RuO(PO<sub>4</sub>) in C2/c, no. 15, 600 K by r2SCAN -> lattice thermal conductivity within one 100 nm grain (a) 4.8 W/(m K), lattice thermal conductivity within one 100 nm grain (b) 1.9 W/(m K), lattice thermal conductivity within one 100 nm grain (c) 6.2 W/(m K)
Sr2Bi2O2S3 in C2/m by r2SCAN + spin-orbit coupling -> undoped carriers of each sign (900 K) 3.3e+16 per cm³